Computed values

Formula, Case, Method, Remark, Bader charge of the reacting W atom at the transition state [e], Bader charge of the reacting Hf atom at the transition state [e], Bader charge of the reacting Cl atom at the transition state [e]
bare W(110), "reaction HfCl4 → HfCl3* + Cl* at a full inhibitor layer of thiophene (bound by thiophene → C4H4S*; 2.7 per nm²), less one molecule per cell,, 1.48 nm² cell", r2SCAN+rVV10, an unconfirmed saddle, -0.07, 1.83, -0.60